Computed values

With PBEsol, we obtain for CrFe$_3$Co$_4$ intermetallic in Fmm2, orthorhombic a mean Fe–neighbor distance (12 nearest neighbors) of 2.428 angstrom.